Crystal & Symmetry & Case & Method & Remark & Result \\
\hline
SiC & F-43m & Sc on Si's site at the coherent twin boundary on (111), a rotation twin, charge -1 & r²SCAN & not checked against measurements & dopant segregation energy at the site closest to the fault plane, taken from the side of the polar fault with the lower dopant energy, negative values meaning segregation is favored 0.032 eV; minimum segregation energy over sites near the planar fault, for the side of the polar fault on which the defect has the lower energy, negative if bound to the fault -0.136 eV \\
gas-phase dissociation AlH(SMe) → AlH + SMe & - & - & B2GP-PLYP-D3(BJ)//ωB97X-D3(BJ) & not checked against measurements & 0 K bond dissociation energy 2.42 eV \\
gas-phase dissociative ionization e⁻ + Mg(vinyl)Cl → MgCl⁺ + C2H3 + 2 e⁻ & - & - & B2GP-PLYP-D3(BJ)//ωB97X-D3(BJ) & not checked against measurements & thermochemical threshold E_th(0 K) 10.76 eV \\
HCHO adsorbed on Si-terminated C54-TiSi2(111) & - & - & rev-vdW-DF2 & this method missed its lab check & adsorbate binding energy (negative = attractive) -1.54 eV; ΔE_f (vs. CH4(g), H2O(g), H2(g)) 0.79 eV \\
the aqueous cleavage of the Sc-N bond of Sc(OH)2(H2O)-NHSc(OH)2(H2O) (a cluster model of ScN) by OH⁻ & - & 3 further explicit waters, etchant at 1 mol/L, hydrolysis & LC-ωPBE-D3(BJ)/SMD//B3LYP-D4 & this method missed its lab check; includes the metal's uptake of water; the metal may hold too few waters; forms with a further bridge, which can be much lower, were left out & Gibbs free energy of the reactant complex relative to the separated reactants at 25 °C -64.9 kJ/mol; Gibbs energy of the transition state relative to the separated reactants (Sc-N breaks and H transfer, 25 °C) -25.0 kJ/mol; ΔG of the product complex vs. separated reactants (25 °C) -102.0 kJ/mol \\
N dangling bond (backed by three Ga) near the interface of SiO2 on the polar faces of Al0.25Ga0.75N & - & 1.0 Å into the Al0.25Ga0.75N from interface 2, the N face, (000-1), of Al0.25Ga0.75N against SiO2, total charge 0, reaction: N• + H2 → N-H + H & r2SCAN+rVV10 + transition-state theory with a kT/h prefactor & one path at one site in one model; not checked against measurements & log₁₀ of the forward reaction rate (s⁻¹) including zero-point energy at 125 °C 9.4; log₁₀ of the forward reaction rate (s⁻¹) including zero-point energy at 400 °C 11.1; log10 of the ZPE-corrected reverse rate constant in s⁻¹ at 125 °C 2.7; log10 of the ZPE-corrected reverse rate constant in s⁻¹ at 400 °C 7.1 \\
wurtzite Al0.83Sc0.17N containing 12.5 at.% gadolinium relative to total cations & - & fully relaxed, single Al34Sc8Gd6N48 SQS & r2SCAN+rVV10 & - & effective coordination number of N 3.6; mean N bond length 1.946 Å \\
the reaction NiO(dmap)* → NiO* + dmap* on Ni(111) & - & dmap: 1-dimethylamino-2-propoxide & r2SCAN+rVV10//rev-vdW-DF2 & the same calculation in rev-vdW-DF2 missed its lab check; the saddle has no imaginary mode on a rigid slab; DFT didn't follow the whole path & reaction barrier measured from the adsorbed reactant 1.17 eV \\
a-BN with sp² hybridization & - & one Kr atom, saddle point at a single cell's diffusion bottleneck, in an B9N9 ring, centered 2.07 Å from the closest atom of the guest-free glass, closest contact d(Kr–N) = 2.60 Å & r2SCAN+rVV10 & the glass is a bond-switching model; bonds of the glass change & QTAIM charge of Kr 0.00 e; Δr_max of the host atoms 0.53 Å; host strain energy 1.07 eV \\
step RuCl2(CO)3* + H* → RuCl(CO)3* + HCl* on RuAl(100) with Al termination & - & - & RPBE//rev-vdW-DF2 & only an estimate, as no saddle converged & activation energy relative to the separately adsorbed reactants 2.01 eV \\
TiAlN2 & I41/amd & Au on Al's site, an ordered alloy & optB86b-vdW on r2SCAN geometries & not checked against measurements & defect formation energy of dissolved Au, chemical potentials fixed by bulk Au and bulk Al 6.96 eV \\
amorphous SiO2 with 4.1 OH per nm² & - & band of the bend of OH bonded to Si (the 2nd highest in wavenumber of 3 such; one mode per cell) at the reacting site before the step O-H* + SiH3(NiPr2) → O-SiH3* + HNiPr2, 1.5 nm² cell & r2SCAN+rVV10 & such values missed their lab check in r2SCAN+rVV10; one small patch, and a learned potential made the glass & ν̃_harm 921 cm-1 \\
F_O in amorphous In-Ga-Zn-O (In:Ga:Zn = 1:1:2) & - & on a threefold O site with Zn (1.88, 1.88 Å) and In (2.08 Å) neighbors in the defect-free host, Fermi energy at the conduction band edge, with respect to ½F2 and ½O2 & r²SCAN & a learned potential made the glass; not checked against measurements; one site in one model; may include the glass's own relaxation & energy of formation for charge state +1 -1.35 eV \\
nitrogen substituting for oxygen in amorphous InGaZnO4 generated with a cooling rate of 270 K/ps & - & where the removed O had bonds to Ga (1.87 Å), Zn (2.03 and 2.05 Å) and In (2.26 Å) & HSE06 (relaxed in HSE06) & a learned potential made the glass; not checked against measurements, and a related check on crystals missed; one site in one model & U_eff -1.00 eV \\
a free-standing (100) film of 6 cation layers cut from θ (C2/m) Al2O3 & - & indexed on a 11.8 × 2.9 × 5.6 Å cell, 2×1 cell, with 1 NH3 taken up on each face per 33 Å² cell & r2SCAN+rVV10 & not checked against measurements & interlayer spacing between cation layers 1 and 2 (numbered from the surface, averaged over both faces) 2.843 Å; interlayer spacing between cation layers 2 and 3 (numbered from the surface, averaged over both faces) 2.849 Å; interlayer spacing between cation layers 3 and 4 (numbered from the surface, averaged over both faces) 2.841 Å \\
the gas-phase dissociative ionization e⁻ + SiFCl3 → SiCl3 + F⁺ + 2 e⁻ & - & - & CCSD(T)//ωB97X-D3(BJ) & not checked against measurements & thermochemical threshold E_th(0 K) 24.00 eV \\
platinum & Fm-3m & Ir_Pt & RPBE & the same calculation in PBEsol missed its lab check & one third of the trace of the isotropic elastic dipole tensor, Tr(P)/3 (positive if the defect expands the lattice) -1.9 eV \\
polar Pca2₁ ZrO2 containing Mg on 3.12% of cation sites together with compensating O-site vacancies on 1.56% of O sites & - & (111) epitaxial film, +3% biaxial strain, alloy modeled by one Zr31MgO63 SQS & LDA & not checked against measurements; the polar phase is strongly distorted & mean static dielectric constant at fixed strain 33.6; static dielectric constant perpendicular to the film plane at constant strain 36.2; ε_∞ (mean) 5.39; static dielectric tensor component ε_11 at fixed strain, with 1 along the long axis a 22.1; constant-strain static dielectric constant, b-axis component 35.0; ε_33^S (static, polar axis c) 43.8 \\
an interstitial O2 molecule in amorphous In-Ga-Zn oxide (In:Ga:Zn = 2:1:1) & - & at a site beside a void where it rests at charge 0 as a triplet O2 molecule, with O bonded to In at 2.61 Å, and O bonded to Zn at 2.30 Å & r²SCAN & a learned potential made the glass; not checked against measurements, and a related check on crystals missed; one site in one model; includes a lasting rearrangement of the glass & U_eff 0.21 eV \\
hafnia & Pca2_1 & C_Hf & DD-RSH-CAM & - & E(0/2−) - E_VBM 5.08 eV; E_CBM - E(0/2−) 2.02 eV \\
NO adsorbed on Ru(0001), with a quarter layer of O in hcp hollows (2×2) & - & coverage 0.99 per nm², intact & r2SCAN+rVV10 & - & net Bader charge of the adsorbate -0.28 e; adsorbate-induced work function change 0.00 eV; magnitude of the net Hirshfeld spin moment on the adsorbate 0.00 μB \\
Cl-loss channel forming TaCl2(NH2)⁻ in DEA to gaseous TaCl3(NH2) & - & - & ωB97M-V//ωB97X-D3(BJ) & not checked against measurements; a ground state's spin is unsure & thermochemical threshold E_th(0 K) 3.58 eV \\
a-Ga-Zn-O (cation ratio Ga:Zn = 5:1) & - & Ga atom (bonded to 4 O; 3.82 Å from the defect) at interstitial H (charge +1; as a hydroxyl; nearest metals Ga at 2.4 Å, Ga at 2.6 Å, Ga at 2.6 Å, Ga at 2.8 Å and Ga at 3.4 Å) & HSE06 on r2SCAN geometries & such values missed their lab check; a learned potential made the glass; includes a lasting rearrangement of the glass & gallium-71 quadrupolar coupling C_Q 22.1 MHz \\
gaseous Cu(CO) & - & name: carbonylcopper & ωB97X-D3(BJ) & - & zero-point vibrational energy 0.160 eV \\
wurtzite AlN with Y on 33.3% of the cation sites & - & stress-free, one quasi-random Al32Y16N48 cell & r2SCAN+rVV10 & - & density (ρ) 4.084 g/cm³; effective frequency of polar phonons polarised perpendicular to c 541 cm-1; effective polar phonon frequency along c 440 cm-1 \\
initially bare AlN(10-10), after adsorbing 6.5 F per nm² & - & reaction F(g) → F(surface), 0.93 nm² cell & r2SCAN+rVV10 & not checked against measurements; a rebuilt layer, which a real surface needn't reach & cumulative average reaction energy up to this coverage, starting from zero -5.27 eV \\
paired Al_Hf and V_O at the 180° DW on (100) in o-HfO2 (Pca2_1) & - & for a complex in the +1 charge state at (0, 0, 0) and (0.25, -0.25, 0.25) of the nonpolar parent cell, one per 51 Å² of wall, 3-fold oxygen site, tetragonal distortion unreversed, polar layers in registry & LDA on r2SCAN+rVV10 geometries & not checked against measurements; the wall slides freely from some places; the fixed cell favours places midway through a step; uncorrected for its images' field, which can attract the wall & E_bind (defect–wall, positive when attractive) 0.250 eV \\
H_i near the SiO2/Si-strained Si0.75Ge0.25(001) interface & - & 5.6 Å into the amorphous SiO2 from interface 1, bonded to 1 O at charge +1, bonded to 1 Si at charge -1, Fermi level at the VBM of Si0.75Ge0.25, against H2 molecules & HISS & one site in one model; not checked against measurements & formation energy for a defect charge of +1 1.01 eV; formation energy for a defect charge of 0 2.44 eV \\
gas-phase dissociative electron attachment e⁻ + GaMe2(GeH3) → GaMe2⁻ + GeH3 & - & - & CCSD(T)//ωB97X-D3(BJ) & not checked against measurements & thermochemical threshold E_th(0 K) 1.89 eV \\
monoclinic (P21/c) HfO2 where Ta occupies 12.5% of the cation sites and N occupies 6.25% of the anion sites & - & fully relaxed, single Hf28Ta4O60N4 SQS & LDA & not checked against measurements & ε_∞ (mean) 5.37 \\
TiC & Fm-3m & W migration by the interstitial mechanism & r²SCAN & not checked against measurements; a lower, disordered structure isn't counted & barrier to long-range 3D migration 1.94 eV; formation energy of the highest transition state for W migration, referenced to bulk W 10.83 eV; energy of the true interstitial relative to the lowest-energy configuration, in which it occupies a host site 1.37 eV; migration barrier for purely interstitial diffusion, without occupying a host lattice site 1.53 eV \\
amorphous indium gallium oxide (1:1 In:Ga) with one O replaced by N & - & O site, first shell in the undefected cell: 2 Ga at 1.82, 2.01 Å + 2 In at 2.16, 2.20 Å & DD-PBE0 & a learned potential made the glass; not checked against measurements, and a related check on crystals missed; a single hole may be bound too weakly; one site in one model; includes a lasting rearrangement of the glass & E_CBM - E(0/−) 1.07 eV; E(0/−) - E_VBM 2.43 eV \\